* Zn2Sn2AsP3 (space group No. 5): r2SCAN+rVV10 modulus of elasticity in shear 41 GPa, elastic modulus (E) 105 GPa